DFT results

1. amorphous SiOCN with 11 at.% H (Si40O40N18C10H14 model), reaction Si-O + HCl → Si-Cl + H-O of one molecule with one Si-O bond, at a single typical bond 1.66 Å long, where the attacked Si has 2 Si–O, 1 Si–N and 1 Si–C bonds and the leaving O has 2 O–Si bonds 120° apart: r²SCAN+rVV10 (remark: the glass is a bond-switching model; the highest of 2 saddles; rough, as the saddle's unstable mode wasn't resolved) ΔZPE‡ relative to the separated gas molecule and glass host 0.13 eV
2. Si52N56H16 supercell representing Si-rich amorphous SiN:H with 13 at% H, reaction Si-H + HCl → Si-Cl + H2 of one molecule with one Si-H bond, representative Si–H bond (1.48 Å) at an Si with 1 H, 2 N and 1 Si neighbours, the leaving H having 1 Si neighbours: r²SCAN+rVV10 (remark: the glass is a bond-switching model; the highest of 2 saddles; a higher saddle may lie on the way) ΔZPE‡ relative to the separated gas molecule and glass host 0.00 eV
3. clean β2(2×4) reconstruction of InAs(001), reaction H2O(g) → OH* + H* (dissociative adsorption) at the two atoms of one dimer (bare As and bare As), top-layer dimer, 2.96 nm² cell: r²SCAN+rVV10 zero-point correction to ETS, with the separated reactants as the zero of energy -0.09 eV, zero-point vibrational contribution to the energy of reaction, with the separated reactants as the zero of energy and the product as the final state -0.04 eV
4. Cl-terminated Si0.5Ge0.5(100)-(2×1) surface with one Cl per dimer atom, etch step (*Si)SiCl3 + Cl(g) → *Si• + SiCl4(g) (Cl• breaking the last Si-Si back bond; once the site has reacted with 2 Cl2), site with one Si initially bonded to three Cl (2.05, 2.06, 2.06 Å) and one Si (2.46 Å), cell area 1.22 nm²: r²SCAN+rVV10 (remark: includes the strain of a crowded layer; one random arrangement of the alloy; without the halogen atom's spin-orbit coupling) ZPE(TS) − ZPE(separated reactants) 0.00 eV, ZPE correction to the adsorption energy before reaction 0.01 eV, ZPE correction to the reaction energy (separated reactants → separated products) 0.02 eV
5. InGaZnO4 in non-crystalline form, reaction Zn-O + H2 → Zn-H + H-O of one molecule with one Zn-O bond, Zn–O scission at a site chosen as representative, 1.99 Å bond, target Zn bound to 4 O, leaving-group O shared by 3 Zn and 1 In at 107°, 108° and 126° to the cleaved bond: r²SCAN+rVV10 (remark: a learned potential made the glass; other bonds change too; reducing the cations instead may be far more favourable) ΔZPE‡ relative to the separated gas molecule and glass host 0.10 eV, zero-point energy correction to the reaction energy (relative to the free gas and the empty glass) 0.20 eV